When Be1 Ga2 N4 Si1 (I4̄2m) is calculated with revM11, the calculated smallest direct gap is 10.51 eV.

We ran TASK on Cd4 Ge1 O8 Sn1 (C2/m) ((010) in-plane biaxial strain of +1%) and found that its calculated smallest direct gap is 1.696 eV.

We ran r2SCAN0+SOC on Ba2 Mg1 S3 (P3̄m1) (using the Sr₂MgS₃ cell parameters) and found that its calculated smallest direct gap is 3.906 eV.

When Ca2 Cd1 O6 Se1 (R3) (using the Ca₂CdTeO₆ cell parameters) is calculated with r2SCAN+D3(BJ), the calculated smallest direct gap is 1.790 eV.